According to ωB97X-D3(BJ), the insertion channel of the gas-phase SiHCl + TaF₅ reaction leading to Ta(SiHClF)F₄ has a Hirshfeld (stockholder) charge of tantalum in the product of 0.84 e and a Hirshfeld (stockholder) charge of silicon in the product of 0.30 e.